formula; method; remark; minimum adatom–Mo distance at the TS of the lowest-barrier hop [Å]; z_TS − z_top(clean) for the lowest-barrier hop [Å]; Bader charge in the transition state (TS) of the easiest hop [e]; absolute value of the Hirshfeld-projected spin moment on the adatom, easiest-hop TS [μB]
a single Cu adatom on Mo(110) with Ta in a quarter of its top layer; r2SCAN+rVV10; the added element's arrangement is assumed; 2.45; 2.02; -0.27; 0.00